When gaseous SiH(NEt2)⁻ (doublet, anion of: (diethylamido)hydridosilicon) is calculated with ωB97X-D3(BJ) (remark: more diffuse functions might bind the anion more), the ZPE is 3.955 eV.
We ran r2SCAN on an O atom (bonded to 2 Ga and 1 Zn; 3.09 Å from the defect) at an O vacancy (charge 0; the missing O was bonded to 1 Ga and 3 Zn; nearest metals Zn at 1.5 Å, Ga at 1.7 Å, Zn at 1.8 Å, Zn at 2.5 Å and Ga at 3.3 Å) in Ga-Zn-O in the amorphous phase (Ga:Zn at. ratio 1:1) (remark: such values missed their lab check; a learned potential made the glass) and found that its ¹⁷O NMR quadrupolar coupling parameter C_Q is -4.32 MHz and its EFG tensor asymmetry is 0.62.
When the third intermediate in the aqueous cleavage of the Si-N bond of Si(NHSiH3)2F-NHSiH3 (a cluster model of silicon nitride) by HF with H3PO4 (3 further explicit waters, etchant at 1 mol/L, its parts already together, associative path; at this point: adduct) is calculated with B3LYP-D4/C-PCM, the Si–N_LG distance (LG: leaving group) is 1.935 Å, the Si–O bond distance (new bond) is 1.890 Å and the angle of the new bond relative to the bond to the leaving group is 87 degrees.
We ran LAK on r2SCAN geometries on an In atom (neighbours O at 2.16, 2.16, 2.17, 2.22, 2.22 and 2.24 Å; nearest metal Ga at 3.05 Å; 5.52 Å from the defect) at an O vacancy holding one H (charge 0; as H on metal; the missing O was bonded to 2 In, 1 Ga and 1 Zn; nearest metals In at 1.6 Å, Ga at 2.3 Å, Zn at 2.3 Å, In at 2.4 Å and Ga at 3.4 Å) in amorphous InGaZnO4 cooled from the melt at 3 K/ps (remark: not checked against measurements; a learned potential made the glass; it may ionize in a larger cell; the isotropic part lacks core polarization; this form is never the stable one in HSE06) and found that its isotropic part of the ¹¹⁵In hyperfine tensor is 64.1 MHz, its smallest-magnitude eigenvalue of the In-115 hyperfine matrix is 63.6 MHz, its principal value of A(¹¹⁵In) with the second-largest magnitude is 63.9 MHz and its largest-magnitude principal value of the ¹¹⁵In hyperfine tensor is 64.9 MHz.
When interstitial Au in monoclinic HfO2 (P21/c) (net spin 0 μB at charge +3 and 1 μB at charge +2) is calculated with DD-r2SCAN (remark: one charge is never the lowest (negative U); such values missed their lab check), the emission FWHM at 0 K for electron capture in charge state +3 is 0.67 eV.
We ran PBEsol on the band of the rock of CH3 bonded to C (mixed with the C-C stretch of CH3 bonded to C; rock of CH3 bonded to N; the 4th highest in wavenumber of 4 such; 2 modes per cell) at the reacting site after the step Hf(NEtMe)4 → Hf(NEtMe)3* + NEtMe* on Si(100)-p(2×2) (clean, buckled dimers) (1.2 nm² surface cell) (remark: the product may have lower forms) and found that its harmonic freq. (intensity-weighted avg.) is 883 cm⁻¹.
We ran HSE06 on Mg on Si's site next to N on O's site in alpha-quartz SiO2 (P3221) (charge +1, spin 1, about C1 symmetry, nucleus: O with 2 Si at 1.60 to 1.64 Å, 2.82 Å from the atom with the most spin) and found that its ¹⁷O principal hyperfine coupling constant (smallest in magnitude) is -2.78 MHz, its intermediate-magnitude principal value of the ¹⁷O hyperfine tensor is -3.09 MHz, its ¹⁷O A-tensor eigenvalue of largest magnitude is -5.36 MHz and its core-polarisation term of the isotropic ¹⁷O HFCC is 0.43 MHz.
When an O atom (bonded to 1 In and 2 Ga; 3.81 Å from the defect) at an O vacancy holding one H (charge +1; as H on metal; the missing O was bonded to 1 In, 1 Ga and 1 Zn; nearest metals Zn at 1.8 Å, In at 2.2 Å, Ga at 2.7 Å, Zn at 3.3 Å and Zn at 3.7 Å) in amorphous In-Ga-Zn-O (In:Ga:Zn = 1:3:2) is calculated with r2SCAN (remark: not checked against measurements; a learned potential made the glass; without the cell's charged background, about 0.2 eV higher per unit of positive charge; with the core hole its sign may differ), the O 1s XPS binding energy shift (initial-state approximation) referenced to the mean of all O sites in the defect-free film is -0.21 eV and the initial-state ΔBE(O 1s) vs. the same atom without the defect is -0.02 eV.
When one Ga atom on free-standing graphene with a six-atom hole (one ring) is calculated with r2SCAN+rVV10 (remark: this method missed its lab check), the −ΔE_ads at the most stable site, relative to the free atom is 5.31 eV, the lowest-energy-site energy with respect to bulk gallium is -2.27 eV and the energy of the lowest-energy site referenced to the adatom on the pristine sheet is -4.32 eV.
When Si–O bond cleavage in Si(OH)3-OSiH3 (a cluster model of SiO2) by OH⁻ in aqueous solution (no further explicit waters, etchant at 1 mol/L, associative path) is calculated with ωB97M-V/SMD//B3LYP-D4 (remark: this method missed its lab check; with so few waters the separated reactants lie too high, so the etchant seems too reactive), the reactant-complex free energy at 25 °C, referenced to the free reactants is -52.4 kJ/mol, the free energy of the Si–O bond-forming transition state TS1 relative to the isolated reactants at 25 °C is 0.4 kJ/mol, the ΔG_IM relative to the sum of the isolated reactants (adduct intermediate, T = 25 °C) is -45.5 kJ/mol, the Gibbs free energy of TS2 (Si–O bond cleavage) relative to the separated reactants at 25 °C is -23.0 kJ/mol and the Gibbs free energy of the product complex relative to the separated reactants at 25 °C is -48.2 kJ/mol.
We ran PBE0-D3(BJ) on r2SCAN+rVV10 geometries on the reaction Si-Si + NH3 → Si-NH2 + H-Si of one molecule with one Si-Si bond in amorphous SiC:H dielectric whose H atomic fraction is 42% (represented by Si40C44H60) (single representative site, bond length 2.33 Å, nearest neighbors 1 H, 1 C and 2 Si for the attacked Si and 3 C and 1 Si for the leaving Si, whose other bonds lie at 99°, 103° and 114° to the breaking bond) (remark: the same calculation in r2SCAN+rVV10 missed its lab check on reaction energies; the glass is a bond-switching model; other bonds change too) and found that its overall reaction energy from the free gas molecule and guest-free glass to the product (negative if downhill) is 1.45 eV.
When a brookite TiO2 supercell of 8 formula units with 2 Ti replaced by B and 1 O removed (minimum-energy configuration among those examined, at zero applied stress) is calculated with PBEsol (remark: the same calculation in r2SCAN+rVV10 missed its lab check; the rutile cell is probably only metastable; the brookite cell is partly reconstructed; these methods wrongly put other TiO2 phases below rutile; the brookite cell's phonons weren't tested), the total-energy difference (this phase minus rutile) is -104.5 meV per formula unit.
We ran r2SCAN-D4//ωB97X-D3(BJ) on H + AlCl3 → HCl + AlCl2 (abstraction, gas phase) and found that its ΔH_rxn at 298 K is 47.9 kJ/mol.
When bis(ethylbenzene)molybdenum adsorbed on hydroxylated (-111) surface of monoclinic ZrO2, with 4.5 bridging OH groups per nm² (surface cell area 1.33 nm²) is calculated with transition-state theory on HSE06-D3(BJ)//r2SCAN+rVV10 (remark: not checked against measurements), the Arrhenius desorption activation energy of the intact molecule at 250 °C is 1.31 eV, the log10 of the molecular desorption rate constant in s⁻¹ at 150 °C is 2.9, the log10 of the molecular desorption rate constant in s⁻¹ at 250 °C is 5.9, the log10 of the molecular desorption rate constant in s⁻¹ at 350 °C is 7.9 and the log10 of the molecular desorption rate constant in s⁻¹ at 450 °C is 9.4.
We ran LDA on perovskite CaTiO3 with 1 La for Ca and 1 Ga for Ti in 8 formula units (one quasi-random cell, stress-free, space group P1, pseudocubic axes a ≤ b ≤ c) (remark: not checked against measurements; the cell is polar, so this may be a frozen ferroelectric's response; includes local shifts around the defects) and found that its ionic polarization calculated from formal charges is 1.7 μC/cm².
We ran PBEsol (partly with r2SCAN force constants) + T-matrix and Boltzmann transport on Ni replacing C in zinc-blende SiC (charge state +2, off-site Ni (interstitial–vacancy-like), free-carrier scattering neglected, defect concentration 1×10²⁰ cm⁻³) (remark: the same calculation in r2SCAN missed its lab check on dopants that give free carriers; the defect's scattering is probably a little low; may not be converged in the phonon mesh; from a small supercell, whose images affect the defect strongly) and found that its thermal conductivity (lattice part, 200 K) is 212 W/m-K, its thermal conductivity (lattice part, 400 K) is 127 W/m-K and its thermal conductivity (lattice part, 600 K) is 94.3 W/m-K.